Calculated properties

- Rh₃Co₄ (space group R3m): MACE-MPA-0 (machine-learned potential) ΔHf 0.09 eV/atom